Simulation summary

When MgNb2Ru5B2 [P4/mbm] is calculated with DFT-r2SCAN, the absorption cross section per unit volume of a small sphere in water from 400 to 700 nm is 8.7 μm²/μm³ and the absorption cross section per unit volume of a small sphere in water from 700 to 1350 nm is 4.0 μm²/μm³.

When La2MnCrO6 [P21/c] is calculated with r²SCAN+U, the shortest Mn–O distance is 1.89 Å, the shortest Cr–O distance is 1.98 Å and the shortest La–O distance is 2.43 Å.